We ran r2SCAN meta-GGA on Pt4Si in P4/nmm and found that its net spin moment is 0.00 Bohr magnetons per atom.
When Tl2HfO3 in Pnma is calculated with r²SCAN+rVV10, the net spin moment is 0.00 Bohr magnetons per atom.
We ran r2SCAN meta-GGA on Ni2Ge in P-62m, hexagonal and found that its net spin moment is 0.00 Bohr magnetons per atom.
We ran HSE06 hybrid DFT on Mn16TeS15 in I-43m and found that its net spin moment is 0.00 Bohr magnetons per atom.
We ran r2SCAN meta-GGA on Au2In3 in P6_3/mmc, hexagonal and found that its net spin moment is 0.00 Bohr magnetons per atom.
We ran r²SCAN+U on delafossite CuRhO2 in R-3m, rhombohedral and found that its net spin moment is 0.00 Bohr magnetons per atom.
We ran r2SCAN meta-GGA on ZnSc4Hf(AsO4)6 in C2/m, monoclinic and found that its net spin moment is 0.00 Bohr magnetons per atom.
When Lu7RhGe4O20 in P1, triclinic is calculated with r2SCAN meta-GGA, the net spin moment is 0.00 Bohr magnetons per atom.
We ran r2SCAN meta-GGA on CaLaHgAuO4 in P2/m, monoclinic and found that its net spin moment is 0.00 Bohr magnetons per atom.
When Na3Er4CuPd24O32 in R3, rhombohedral is calculated with DFT (PBEsol) (remark: 4f moments left out), the net spin moment is 0.00 Bohr magnetons per atom.
When inverse trirutile Cr2WO6 in P4_2/mnm, tetragonal is calculated with HSE06 hybrid DFT, the net spin moment is 0.00 Bohr magnetons per atom.
When Ho3Er3Ta4B20 in P6/mmm, hexagonal is calculated with r²SCAN+rVV10 (remark: 4f moments left out), the net spin moment is 0.00 Bohr magnetons per atom.